We ran scalar-relativistic r²SCAN on a pair of neutral Mn and Rb atoms in vacuum (lowest-energy spin-unrestricted solution found) and found that its expectation value of the total spin-squared operator S² at r = 0.6 Å is 0.00, its expectation value of the total spin-squared operator S² at r = 0.7 Å is 0.00, its expectation value of the total spin-squared operator S² at r = 0.8 Å is 0.00, its expectation value of the total spin-squared operator S² at r = 0.9 Å is 0.00, its expectation value of the total spin-squared operator S² at r = 1 Å is 2.01 and its expectation value of the total spin-squared operator S² at r = 1.1 Å is 2.00.
When a pair of neutral Ca and Ta atoms in vacuum (lowest-energy spin-unrestricted solution found) is calculated with scalar-relativistic r²SCAN, the expectation value of the total spin-squared operator S² at r = 0.3 Å is 0.76, the expectation value of the total spin-squared operator S² at r = 0.35 Å is 0.79, the expectation value of the total spin-squared operator S² at r = 0.4 Å is 0.77, the expectation value of the total spin-squared operator S² at r = 0.45 Å is 0.77, the expectation value of the total spin-squared operator S² at r = 0.5 Å is 0.76 and the expectation value of the total spin-squared operator S² at r = 0.6 Å is 0.76.
When a pair of neutral Rb and Au atoms in vacuum (lowest-energy spin-unrestricted solution found) is calculated with scalar-relativistic r²SCAN, the expectation value of the total spin-squared operator S² at r = 1.4 Å is 0.00, the expectation value of the total spin-squared operator S² at r = 1.5 Å is 0.00, the expectation value of the total spin-squared operator S² at r = 1.6 Å is 0.00, the expectation value of the total spin-squared operator S² at r = 1.8 Å is 0.00, the expectation value of the total spin-squared operator S² at r = 2 Å is 0.00 and the expectation value of the total spin-squared operator S² at r = 2.2 Å is 0.00.
We ran scalar-relativistic r²SCAN on a pair of neutral Xe and Cs atoms in vacuum (lowest-energy spin-unrestricted solution found) and found that its expectation value of the total spin-squared operator S² at r = 0.35 Å is 3.76, its expectation value of the total spin-squared operator S² at r = 0.4 Å is 0.75, its expectation value of the total spin-squared operator S² at r = 0.45 Å is 0.75, its expectation value of the total spin-squared operator S² at r = 0.5 Å is 0.75, its expectation value of the total spin-squared operator S² at r = 0.6 Å is 3.76 and its expectation value of the total spin-squared operator S² at r = 0.7 Å is 0.75.
When a pair of neutral Li and Ni atoms in vacuum (lowest-energy spin-unrestricted solution found) is calculated with scalar-relativistic r²SCAN, the expectation value of the total spin-squared operator S² at r = 0.07 Å is 0.76, the expectation value of the total spin-squared operator S² at r = 0.1 Å is 0.76, the expectation value of the total spin-squared operator S² at r = 0.125 Å is 0.76, the expectation value of the total spin-squared operator S² at r = 0.15 Å is 0.76, the expectation value of the total spin-squared operator S² at r = 0.2 Å is 0.76 and the expectation value of the total spin-squared operator S² at r = 0.25 Å is 0.75.
When an isolated pair of neutral S and Tc atoms (lowest electronic state found, spin-unrestricted) is calculated with scalar-relativistic r²SCAN, the expectation value of the total spin-squared operator S² at r = 0.25 Å is 0.87, the expectation value of the total spin-squared operator S² at r = 0.3 Å is 0.93, the expectation value of the total spin-squared operator S² at r = 0.35 Å is 3.76, the expectation value of the total spin-squared operator S² at r = 0.4 Å is 3.75, the expectation value of the total spin-squared operator S² at r = 0.45 Å is 3.75 and the expectation value of the total spin-squared operator S² at r = 0.5 Å is 3.75.
We ran scalar-relativistic r²SCAN on a pair of neutral C and Pb atoms in vacuum (lowest-energy spin-unrestricted solution found) and found that its expectation value of the total spin-squared operator S² at r = 1.8 Å is 2.05 and its expectation value of the total spin-squared operator S² at r = 2 Å is 2.19.
We ran scalar-relativistic r²SCAN on a pair of neutral Cd and Ta atoms in vacuum (lowest-energy spin-unrestricted solution found) and found that its expectation value of the total spin-squared operator S² at r = 0.9 Å is 8.76, its expectation value of the total spin-squared operator S² at r = 1 Å is 8.76, its expectation value of the total spin-squared operator S² at r = 1.1 Å is 8.76, its expectation value of the total spin-squared operator S² at r = 1.2 Å is 8.76, its expectation value of the total spin-squared operator S² at r = 1.3 Å is 8.76 and its expectation value of the total spin-squared operator S² at r = 1.4 Å is 8.76.
We ran scalar-relativistic r²SCAN on a pair of neutral N and I atoms in vacuum (lowest-energy spin-unrestricted solution found) and found that its expectation value of the total spin-squared operator S² at r = 1.1 Å is 2.01, its expectation value of the total spin-squared operator S² at r = 1.2 Å is 2.01, its expectation value of the total spin-squared operator S² at r = 1.3 Å is 2.01, its expectation value of the total spin-squared operator S² at r = 1.4 Å is 2.01, its expectation value of the total spin-squared operator S² at r = 1.5 Å is 2.01 and its expectation value of the total spin-squared operator S² at r = 1.6 Å is 2.02.
We ran scalar-relativistic r²SCAN on a pair of neutral Pd and Pb atoms in vacuum (lowest-energy spin-unrestricted solution found) and found that its expectation value of the total spin-squared operator S² at r = 0.4 Å is 0.00, its expectation value of the total spin-squared operator S² at r = 0.45 Å is 0.00, its expectation value of the total spin-squared operator S² at r = 0.5 Å is 2.01, its expectation value of the total spin-squared operator S² at r = 0.6 Å is 1.00, its expectation value of the total spin-squared operator S² at r = 0.7 Å is 2.01 and its expectation value of the total spin-squared operator S² at r = 0.8 Å is 2.01.
We ran scalar-relativistic r²SCAN on a pair of neutral Ti and Bi atoms in vacuum (lowest-energy spin-unrestricted solution found) and found that its expectation value of the total spin-squared operator S² at r = 0.3 Å is 0.75, its expectation value of the total spin-squared operator S² at r = 0.35 Å is 0.75, its expectation value of the total spin-squared operator S² at r = 0.4 Å is 0.76, its expectation value of the total spin-squared operator S² at r = 0.45 Å is 0.76, its expectation value of the total spin-squared operator S² at r = 0.5 Å is 0.75 and its expectation value of the total spin-squared operator S² at r = 0.6 Å is 0.76.
We ran scalar-relativistic r²SCAN on an isolated pair of neutral Al and Bi atoms (lowest electronic state found, spin-unrestricted) and found that its expectation value of the total spin-squared operator S² at r = 1.2 Å is 0.00, its expectation value of the total spin-squared operator S² at r = 1.3 Å is 0.00, its expectation value of the total spin-squared operator S² at r = 1.4 Å is 0.00, its expectation value of the total spin-squared operator S² at r = 1.5 Å is 0.00, its expectation value of the total spin-squared operator S² at r = 1.6 Å is 0.00 and its expectation value of the total spin-squared operator S² at r = 1.8 Å is 0.00.
We ran scalar-relativistic r²SCAN on an isolated pair of neutral La and Ir atoms (lowest electronic state found, spin-unrestricted) and found that its expectation value of the total spin-squared operator S² at r = 0.4 Å is 2.02, its expectation value of the total spin-squared operator S² at r = 0.45 Å is 6.01, its expectation value of the total spin-squared operator S² at r = 0.5 Å is 2.01, its expectation value of the total spin-squared operator S² at r = 0.6 Å is 6.01, its expectation value of the total spin-squared operator S² at r = 0.7 Å is 6.02 and its expectation value of the total spin-squared operator S² at r = 0.8 Å is 6.01.
When a pair of neutral Al and Fe atoms in vacuum (lowest-energy spin-unrestricted solution found) is calculated with scalar-relativistic r²SCAN, the expectation value of the total spin-squared operator S² at r = 1.6 Å is 3.99, the expectation value of the total spin-squared operator S² at r = 1.8 Å is 4.21, the expectation value of the total spin-squared operator S² at r = 2 Å is 4.02 and the expectation value of the total spin-squared operator S² at r = 2.2 Å is 4.14.
When a pair of neutral Kr and In atoms in vacuum (lowest-energy spin-unrestricted solution found) is calculated with scalar-relativistic r²SCAN, the expectation value of the total spin-squared operator S² at r = 3.5 Å is 0.76.
When a pair of neutral P and Sb atoms in vacuum (lowest-energy spin-unrestricted solution found) is calculated with scalar-relativistic r²SCAN (remark: the basis may hold a barely bound electron too tightly), the expectation value of the total spin-squared operator S² at r = 0.4 Å is 2.02.